CH$_3$CCHC* dissociation to CH$_2$CCHC* + H* at the (100) surface of iridium | RPBE//rev-vdW-DF2 (remark: not checked against measurements) | reaction energy (each species adsorbed separately) 0.05 eV
the reaction Al(N(CH3)2)(hfac)* → Al(hfac)* + N(CH3)2* on Al/Cu-terminated η2-CuAl(001) (axes b < c < a), hfac: hexafluoroacetylacetonate | RPBE//rev-vdW-DF2 (remark: this method puts whole depositions too far uphill) | reaction energy (each species adsorbed separately) 0.57 eV
reaction Ta((CH3)3CN)(HN(CH3)2)N* → Ta((CH3)3CN)N* + HN(CH3)2* on N-terminated ε-TaN(10-11) | RPBE//rev-vdW-DF2 (remark: this method puts whole depositions too far uphill) | reaction energy (each species adsorbed separately) -0.02 eV
splitting of W(C$_2$H$_5$)F* into co-products WF* and C$_2$H$_5$* on the (110) face of tungsten | r²SCAN+rVV10//rev-vdW-DF2 (remark: this method puts whole depositions too far uphill) | reaction energy (each species adsorbed separately) -0.18 eV
otherwise H-passivated 4H-SiC (11$\bar{2}$0) surface, reaction SiH2Cl* + H* → SiH2* + HCl(g) (elimination from an adsorbed fragment; the group's Cl leaves with the other site's H) at two bonded surface atoms (Si-SiH2Cl and C-H), 1.07 nm² cell | HSE06-D3(BJ)//r²SCAN+rVV10 with a CCSD(T) cluster correction (remark: not checked against measurements; the reference surface relaxed to a lower form) | reaction energy (to the separated products) 3.07 eV | reaction energy (to the adsorbed products, before desorption) 2.87 eV | desorption energy of the gaseous product 0.20 eV
dimerized Si$_{0.5}$Ge$_{0.5}$(100)-(2×1) with all dimer atoms singly capped by chlorine, etch step (*Si)SiCl3 → *SiCl + SiCl2(g) (SiCl2 leaving; once the site has reacted with 2 Cl2), at the Si that starts bonded to Cl at 2.05, Cl at 2.05, Cl at 2.06 and Si at 2.46 Å, whose 2.06 Å bond breaks, whose 2.46 Å bond breaks, 1.22 nm² cell | HSE06-D3(BJ)//r²SCAN+rVV10 (remark: not checked against measurements; includes the strain of a crowded layer; may include the relief of strain in an etched pit; one random arrangement of the alloy) | reaction energy (to the adsorbed products, before desorption) 0.69 eV
reaction MoO2(acac)2* → MoO2(CH3C(O)CHC(CH2)O)(acac)* + H* on Mo(321), acac: acetylacetonate | RPBE//rev-vdW-DF2 (remark: this method puts whole depositions too far uphill) | reaction energy (each species adsorbed separately) -0.70 eV
pristine α-Al$_2$O$_3$(1$\bar{1}$02), etch step *OH + *OH → *O + H2O(g) (H2O forming from OH and a neighbouring OH; once the site has reacted with 2 HF), 1.22 nm² cell | rev-vdW-DF2//r²SCAN+rVV10 (remark: not checked against measurements; the initial surface may have a lower form) | reaction energy (to the separated products) 3.77 eV
Ge(100)(2×1) with two H atoms per dimer (one on each Ge), etch step (*Ge)2GeH2 + H(g) → (*Ge)GeH3 + *Ge• (H• breaking the Ge-Ge back bond; once the site has reacted with 1 H2), 1.28 nm² cell | rev-vdW-DF2//r²SCAN+rVV10 (remark: not checked against measurements) | reaction energy (from the separated reactants to the product) -1.22 eV
the reaction SiICH3* → CH3* + SiI* on Si/Ti-terminated Ti5Si3(0001) | r²SCAN+rVV10//rev-vdW-DF2 (remark: not checked against measurements; run without spin, with rev-vdW-DF2's change with spin added; the program warned about an electronic state) | reaction energy (each species adsorbed separately) -0.28 eV
the reaction SiH3CH3* → SiH2CH3* + H* on Ru/Si-terminated CsCl-type RuSi(110) precovered with 7.2 Cl per nm², 0.97 nm² cell | RPBE//rev-vdW-DF2 (remark: not checked against measurements; the layer rearranges into a higher form than its reference, and a lower one may exist; the surface itself rearranges) | reaction energy (each species adsorbed separately) 0.09 eV
amorphous Ta2O5, reaction Ta-O + CH3OH → Ta-OCH3 + H-O of one molecule with one Ta-O bond, at one 1.97 Å bond picked for a low transition state and for a low product, with the attacked Ta bonded to 6 O, and the leaving O to 2 Ta at an angle of 171° to the bond | PBE0-D3(BJ) on r²SCAN+rVV10 geometries (remark: the same calculation in r2SCAN+rVV10 missed its lab check on reaction energies; a learned potential made the glass; other bonds change too; the search is unsure in glasses with a metal; the attacked bond doesn't fully break) | reaction energy (from the free gas and the empty glass, negative if favourable) -0.65 eV
surface reaction AlClF* → AlF* + Cl* on aluminum-terminated D023-ZrAl$_3$(110) | optB88-vdW//rev-vdW-DF2 (remark: this method puts whole depositions too far uphill) | reaction energy (each species adsorbed separately) 0.27 eV
the reaction Ni(CH3N(CH3)CH2CHN(CH3)CH3)* → Ni* + CH3N(CH3)CH2CHN(CH3)CH3* on Ni/Si-terminated NiSi(010) (axes b < a < c) | optB88-vdW//rev-vdW-DF2 (remark: this method puts whole depositions too far uphill) | reaction energy (each species adsorbed separately) 0.06 eV
otherwise H-covered Si(110), reaction SnH3* + H* → SnH2* + H2(g) (elimination from an adsorbed fragment; the group's H leaves with the other site's H) at two bonded surface atoms (Si-SnH3 and Si-H), 1.25 nm² cell | RPBE//r²SCAN+rVV10 (remark: not checked against measurements; the path's product lies well above the lowest) | reaction energy (to the separated products) 1.66 eV | reaction energy (to the adsorbed products, before desorption) 1.67 eV | desorption energy of the gaseous product -0.01 eV
the reaction SiHCl3* → SiCl3* + H* on Rh(100) | rev-vdW-DF2 (remark: not checked against measurements) | reaction energy (each species adsorbed separately) -1.90 eV